Simulation summary

MgGeO2 (space group I4mm)
functional: r²SCAN+D3(BJ)
remark: doubtful: the cell is unstable against strain in DFT
c11: 112.6 GPa
c12: 139.2 GPa
c13: 45.01 GPa
c33: 118.3 GPa
c44: 23.96 GPa